r2SCAN predicts that Ta2Co2Au (space group #127) has an elastic constant (C11) of 332 GPa, an elastic constant (C12) of 138 GPa, an elastic constant (C13) of 161 GPa, an elastic constant (C33) of 336 GPa, an elastic constant (C44) of 110 GPa and an elastic constant (C66) of 116 GPa.
r²SCAN+rVV10 gives RuBrF3 (space group Cmmm) an elastic constant (C11) of 30.6 GPa, an elastic constant (C12) of 6.9 GPa, an elastic constant (C13) of 19.7 GPa, an elastic constant (C22) of 22.9 GPa, an elastic constant (C23) of 8.5 GPa and an elastic constant (C33) of 131 GPa.
r2SCAN gives Pd2Pt4Bi (space group C2/m) an elastic constant (C44) of 23.9 GPa, an elastic constant (C55) of 27.8 GPa, an elastic constant (C66) of 63.6 GPa, an elastic constant (C15) of -31.2 GPa, an elastic constant (C25) of 19.6 GPa and an elastic constant (C35) of 9.6 GPa.
r2SCAN gives MgNiGa (space group Imma) an elastic constant (C44) of 78.0 GPa, an elastic constant (C55) of 72.9 GPa and an elastic constant (C66) of 50.1 GPa.
r2SCAN predicts that LaZrF7 (space group P21) has an elastic constant (C44) of 17.1 GPa, an elastic constant (C55) of 16.9 GPa, an elastic constant (C66) of 61.2 GPa, an elastic constant (C15) of 4.4 GPa, an elastic constant (C25) of 7.5 GPa and an elastic constant (C35) of -6.8 GPa.
r2SCAN gives Sc2CoPt (space group #123) an elastic constant (C11) of 197 GPa, an elastic constant (C12) of 95.3 GPa, an elastic constant (C13) of 85.7 GPa, an elastic constant (C33) of 206 GPa, an elastic constant (C44) of 63.4 GPa and an elastic constant (C66) of 67.1 GPa.
r²SCAN+rVV10 gives Y6ZnTe3Se2 (space group #12) an elastic constant (C44) of 55.9 GPa, an elastic constant (C55) of 55.9 GPa, an elastic constant (C66) of 41.8 GPa, an elastic constant (C15) of -20.8 GPa, an elastic constant (C25) of 20.7 GPa and an elastic constant (C35) of -0.4 GPa.
r2SCAN gives Sr2Sb2O5 (space group #62) an elastic constant (C11) of 61.4 GPa, an elastic constant (C12) of 29.8 GPa, an elastic constant (C13) of 16.4 GPa, an elastic constant (C22) of 141 GPa, an elastic constant (C23) of 43.5 GPa and an elastic constant (C33) of 97.3 GPa.